Calculated properties

| crystal | case | theory | remark | result |
|---|---|---|---|---|
| OH-terminated amorphous InGaZnO4 (6.9 OH nm⁻²) | band of the W-F stretch of F bonded to W (the higher in wavenumber of 2 such; one mode per cell) at the reacting site after the step O-H* + O-WF5* → (O)2WF4* + HF (earlier: WF6 binds at O-H and loses F as HF), 1.2 nm² surface cell | GGA-PBEsol | not checked against measurements; one small patch, and a learned potential made the glass; the product may have lower forms; rough, from few k-points | per-cell infrared absorption intensity summed over x and y in the surface plane 17 km/mol |
| hydroxylated monoclinic HfO2(-111) with terminal and bridging OH densities of 2.3 and 2.3 nm⁻² respectively | band of the antisymmetric Hf-O stretch of O bonded to three Hf and Si (mixed with the skeletal bend at Si bonded to three Cl and two O; one mode per cell) at the reacting site after the step O-H* + SiCl4 → O-SiCl3* + HCl, 1.3 nm² surface cell | r2SCAN+rVV10 | not checked against measurements; the product may have lower forms; less sure, as it couples to atoms that were held | infrared band strength per cell for out-of-plane polarisation 18 km/mol |
| alpha-cristobalite SiO2 (101) surface carrying 4.9 × 10¹⁴ single silanols/cm² | band of the bend of OH bonded to Si (mixed with the Si-O stretch of OH bonded to Si; motion of the slab's own bonds; the lower in wavenumber of 2 such; one mode per cell) at the reacting site before the step In-O-H* + HfCl4 → In-O-HfCl3* + HCl (earlier: InMe3 binds at O-H and loses Me as CH4, then H2O replaces the grafted group's Me with OH, releasing CH4 (twice)), 1.6 nm² surface cell | GGA-PBEsol | not checked against measurements | infrared band strength per cell for out-of-plane polarisation 13 km/mol |
| bare W(110) | band of the W-O stretch of O bonded to Mo and W (mixed with the Mo-O stretch of O bonded to Mo and W; one mode per cell) at the reacting site after the step MoO2Cl2 → MoO2Cl* + Cl*, 1.1 nm² cell | GGA-PBEsol | not checked against measurements; the product may have lower forms | infrared band strength per cell for out-of-plane polarisation 9.3 km/mol |
| (111) face of silicon with one OH grafted onto each outermost silicon atom | band of the Hf-O stretch of O bonded to Hf and Si (mixed with the motion of the slab's own bonds; one mode per cell) at the reacting site after the step O-H* + HfCl4 → O-HfCl3* + HCl, 1.2 nm² surface cell | GGA-PBEsol | not checked against measurements; an idealized termination; the product may have lower forms; rough, from few k-points | per-cell infrared absorption intensity summed over x and y in the surface plane 87 km/mol |
| hydroxylated α-Al2O3(0001) slab bearing 15.3 bridging OH per square nanometer of surface | band of the twist of CH2 bonded to C and Si (mixed with the rock of CH3 bonded to C; one mode per cell) at the reacting site after the step O-H* + Si(nPr)Cl3 → O-Si(nPr)Cl2* + HCl, 1.4 nm² surface cell | rev-vdW-DF2 | not checked against measurements; the product may have lower forms | infrared band strength per cell for out-of-plane polarisation 16 km/mol |
| NH2/NH-terminated β-Si3N4(0001) (6.0 NH2 nm⁻², 6.0 NH nm⁻²) | band of the N-H stretch of hydrogen-bonded NH bonded to two Si (one mode per cell) at the reacting site after the step N-H* + SiPh(OMe)3 → N-SiPh(OMe)2* + MeOH, 1.5 nm² surface cell | GGA-PBEsol | not checked against measurements; the product may have lower forms | infrared band strength per cell for out-of-plane polarisation 91 km/mol |
| bare Mo(110) | band of the up-and-down vibration of H bonded to three Mo (mixed with the in-plane vibration of H bonded to three Mo; the higher in wavenumber of 2 such; one mode per cell) at the reacting site before the step SiH2* → SiH* + H* (earlier: SiH4 dissociates at its bond to H, then the fragment gives H to the face), 1.1 nm² cell | GGA-PBEsol | not checked against measurements | infrared band strength per cell for out-of-plane polarisation 0.2 km/mol |
| clean Cu(111) surface | band of the rock of CH3 bonded to N (the 2nd highest in wavenumber of 3 such; one mode per cell) at the reacting site after the step SiMe3(NMe2) → SiMe3* + NMe2*, 0.9 nm² surface cell | GGA-PBEsol | not checked against measurements; the product may have lower forms | infrared band strength per cell for out-of-plane polarisation 0.0 km/mol |
| clean Rh(111) surface | band of the Rh-C stretch of CH2 bonded to C and Rh (one mode per cell) at the reacting site after the step ZnEt2 → ZnEt* + Et*, 1.0 nm² surface cell | GGA-PBEsol | not checked against measurements; the product may have lower forms | infrared band strength per cell for out-of-plane polarisation 0.0 km/mol |
| unpassivated Ge(100) reconstructed into asymmetric dimers with p(2×2) periodicity | band of the C-H stretch of CH2 bonded to C and N (the lower in wavenumber of 2 such; one mode per cell) at the reacting site after the step Hf(NEtMe)4 → Hf(NEtMe)3* + NEtMe*, 1.3 nm² surface cell | rev-vdW-DF2 | not checked against measurements; the product may have lower forms | infrared band strength per cell for out-of-plane polarisation 15 km/mol |